(11-26) symmetric tilt boundary about the [1-100] axis in hexagonal close-packed Ru by RPBE (remark: the same calculation in r2SCAN missed its lab check) => grain boundary energy 1.737 J m-2
β-Si3N4(0001) with NH2 and NH coverages of 6.0 and 6.0 nm⁻², band of the antisymmetric N-H stretch of hydrogen-bonded NH2 bonded to N (mixed with the N-H stretch of NH bonded to Mo and N; one mode per cell) at the reacting site after the step N-MoF5* + N2H4 → N-MoF4(NHNH2)* + HF (earlier: MoF6 binds at N-H and loses F as HF; one surface proton had also moved), lateral cell size 1.5 nm² by r²SCAN+rVV10 (remark: not checked against measurements; the product may have lower forms) => surface-normal component of the infrared intensity per cell 0.3 km/mol
sandwich of m-phase HfO2(010) between molybdenum (110) slabs (oxygen content raised by 5.6 atoms per nm²), Mo atom (bonded to 14 Mo at 2.67 to 3.20 Å; 4.4 Å into the electrode from the electrode's outer plane) in a stack by LAK ΔSCF on r²SCAN geometries (remark: atoms' shifts narrowly missed their lab check; one small model of the interface) => Mo 3d5/2 core-electron binding energy (CEBE) from the Fermi level, with one-line calibration to experiment 228.18 eV, relative Mo 3d binding energy (mean line inside the electrode set to zero) -0.01 eV
free pair of neutral hydrogen and iridium atoms, for the lowest-energy unrestricted determinant found by scalar-relativistic PBE0 (remark: unlike r2SCAN's) => excess of α over β electrons at an interatomic distance of 0.6 Å 2, excess of α over β electrons at an interatomic distance of 0.7 Å 2, excess of α over β electrons at an interatomic distance of 0.8 Å 2
gas-phase reaction WCl4 → WCl3 + Cl by PBE0-D3(BJ) => BDE_298 368.5 kJ/mol, reaction entropy change at 298 K, 1 bar 136 J/(mol K)
amorphous indium gallium zinc oxide with an atomic ratio of In:Ga:Zn = 3:1:2, Ga atom (bonded to 4 O at 1.82 to 1.90 Å), pristine, quenched model 2 by LAK on r²SCAN geometries (remark: such values missed their lab check; a learned potential made the glass) => quadrupole interaction constant C_Q of the ⁷¹Ga nucleus 10.1 MHz
metal-insulator-metal stack (amorphous SiO2, W(110) electrodes, O excess of 1.8 atoms/nm²), O atom (bonded to 3 W at 2.00 to 2.12 Å; 1.1 Å outside the electrode's outer plane) in a stack by LAK ΔSCF on r²SCAN geometries (remark: atoms' shifts narrowly missed their lab check; one small model of the interface; the stack has a lower, rebuilt form; the shift's zero is unsure by a few tenths of an eV) => O 1s core-electron binding energy shift (ΔCEBE), zeroed at the mean for amorphous SiO2 lying 3 to 5.5 Å from the metal -2.21 eV
bare, unpassivated (-111) surface of the monoclinic polymorph of ZrO2, surface O atom (bonded to 2 Zr, and to Si of the adsorbate; 0.1 Å above the adsorbate-free surface's top heavy atom) beside reacted trisilylamine (split into SiH3 (on O) and H6NSi2 (on Zr)), θ = 0.75 nm⁻² by r²SCAN on r²SCAN+rVV10 geometries (remark: other products may be lower) => ground-state Bader charge of O -1.52 e, final-state Bader charge of O, including the core-hole charge -0.90 e
WCl6 adsorbed on a free monolayer of MoS2, coverage 0.72 per nm², intact by r²SCAN+rVV10 => closest-contact distance between adsorbate Cl and surface S atoms not bonded to each other 3.54 angstrom, largest adsorption-induced change in W-Cl bond length 0.004 angstrom
AlN(10-10) surface with every topmost Al capped by one NH2 and every topmost N by one H, Al atom (in CH3Al; bonded to C, and to 3 N of the surface) of the adsorbed product of the step N-H* + N-AlMe2* → (N)2AlMe* + CH4 (earlier: AlMe3 monomer binds at N-H and loses Me as CH4), θ = 1.08 nm⁻² by HSE06 ΔSCF on r²SCAN+rVV10 geometries (remark: its lab check passed, but had no case like this; the product may have lower forms) => Al 2p3/2 chemical shift referenced to the substrate's own Al 2p3/2 line 0.15 eV
CHCO/Co(0001) adsorption system by rev-vdW-DF2 => net Bader charge of the adsorbate -0.89 e, ΔΦ_ads at an area of 0.85 nm² per adsorbate -0.03 eV, harmonic ν_max of the adsorbate 3001 1/cm
amorphous MgSiO3, reaction Mg-O + HF → Mg-F + H-O of one molecule with one Mg-O bond, at one 3.05 Å bond picked as typical, with the attacked Mg bonded to 5 O, and the leaving O to 2 Si at angles of 77° and 149° to the bond by PBE0-D3(BJ) on r²SCAN+rVV10 geometries (remark: the same calculation in r2SCAN+rVV10 missed its lab check on reaction energies; a learned potential made the glass; other bonds change too; the search is unsure in glasses with a metal; the attacked bond doesn't fully break; counted from a lower form of the glass) => reaction energy relative to the gas-phase molecule and the pristine glass (negative = exothermic) 0.41 eV
amorphous InGaZnO4 quenched at 3 K/ps, Ga atom (bonded to 4 O; 3.96 Å from the defect) at an O vacancy (charge 0; the missing O was bonded to 1 In, 1 Ga and 2 Zn; nearest metals In at 1.5 Å, Ga at 1.8 Å, Zn at 2.2 Å, Zn at 2.7 Å and Ga at 3.5 Å) by LAK on r²SCAN geometries (remark: such values missed their lab check; a learned potential made the glass; includes a lasting rearrangement of the glass) => quadrupole interaction constant C_Q of the ⁷¹Ga nucleus -13.4 MHz
oxygen-vacancy–nitrogen complex near the interface of an amorphous HfO2 film on amorphous InGaZn4O7, z = 6.7 Å into amorphous InGaZn4O7, with z = 0 at interface 1 by DFT-HSE06 (remark: one site in one model; this method missed its lab check) => isotropic part of the 14N hyperfine tensor at the atom with the largest spin, charge state 0 28.2 MHz
RuCp2 adsorbed on bare bixbyite Y2O3(111), non-dissociative adsorption, θ = 0.52 nm⁻² by r²SCAN+rVV10 => min. d(C–Y), adsorbate C to surface Y 2.95 angstrom, largest adsorption-induced change in Ru-C bond length -0.014 angstrom, largest-magnitude change in C-C bond length on adsorption (signed) 0.011 angstrom
charge-compensated Mg-doped HfO2, space group Pbcn (No. 60), 3.12% cation-site doping, 1.56% of O sites vacant, in-plane lattice fixed to the polar phase's (001) plane at -1% biaxial strain, most stable orientation of this phase, one Hf31MgO63 special quasirandom structure by r²SCAN+rVV10 => effective coordination number (ECN) of Mg 4.9, mean bond length around Mg 2.033 angstrom, effective coordination number (ECN) of Hf 5.8, mean bond length around Hf 2.078 angstrom, effective coordination number (ECN) of O 2.9, mean bond length around O 2.078 angstrom
dissociation step *N2 → 2 *N on the (111) facet of NiSi terminated by both Ni and Si by rev-vdW-DF2 (remark: not checked against measurements) => energy change of the surface reaction, each species adsorbed on its own -1.13 eV
SiHCl2 + CH4 abstraction channel of the gas-phase SiH2Cl2 + CH3 reaction by transition-state theory with Eckart tunneling on CCSD(T)//ωB97X-D3(BJ) (remark: this method's rates of abstraction were about tenfold off measurements) => log₁₀ of the rate coefficient in cm³ molecule⁻¹ s⁻¹ at 100 °C in the high-pressure limit -16.7, log₁₀ of the rate coefficient in cm³ molecule⁻¹ s⁻¹ at 200 °C in the high-pressure limit -15.8, log₁₀ of the rate coefficient in cm³ molecule⁻¹ s⁻¹ at 300 °C in the high-pressure limit -15.2, log₁₀ of the rate coefficient in cm³ molecule⁻¹ s⁻¹ at 400 °C in the high-pressure limit -14.7
gas-phase dissociative ionization e⁻ + Ru(dmbd)(CO)3 → Ru(CO)3 + dmbd⁺ + 2 e⁻, dmbd: 2,3-dimethylbutadiene by r²SCAN-D4//ωB97X-D3(BJ) (remark: not checked against measurements) => thermochemical onset at 0 K 11.00 eV
amorphous indium gallium zinc oxide with an atomic ratio of In:Ga:Zn = 4:1:1, 12 Ga atoms, pristine, quenched model 4 by DFT-r2SCAN (remark: such values missed their lab check; a learned potential made the glass) => avg. ⁷¹Ga QCC magnitude (C_Q, all sites) 15.9 MHz, mean abs(C_Q) of ⁷¹Ga (3 sites, Ga–O CN = 4) 23.7 MHz, mean abs(C_Q) of ⁷¹Ga (6 sites, Ga–O CN = 5) 12.2 MHz, mean abs(C_Q) of ⁷¹Ga (3 sites, Ga–O CN = 6) 15.7 MHz
B2* dissociation to 2 B* on Rh(111) by rev-vdW-DF2 (remark: this method missed its lab check) => intrinsic activation energy of the surface step, from the adsorbed reactant 0.59 eV
monoclinic (P21/c) ZrO2 with uncompensated vacancies on 3.12% of the O sites, clamped to the polar phase's (001) plane at 0% biaxial strain, in its own lowest orientation, Zr32O62 cell by r²SCAN+rVV10 => mean qB(Zr) 2.60 e, mean qB(O) -1.34 e
gas-phase reaction SiH2Br2 + H2O → SiH2Br(OH) + HBr by CCSD(T)//PBE0-D3(BJ) (remark: not checked against measurements; the barrier from the reactants' complex may be much higher) => Δ‡H (one step, 298 K, from separated reactants) 52.4 kJ/mol
Se1 Zn1, As replacing Zn (As_Zn) by DFT-HSE06 => zero-phonon line (ZPL) for hole capture at q = 0 1.68 eV, reorganization energy for hole capture by the q = 0 defect 0.81 eV, mean phonon energy Eph for capture of a hole by the 0 charge state 13 meV, lower bound on the Huang–Rhys factor S for hole capture in charge state 0 63.0, classical activation energy for non-radiative capture of a hole by the defect with charge 0 0.23 eV, vertical emission energy for radiative hole capture by the 0 state 0.87 eV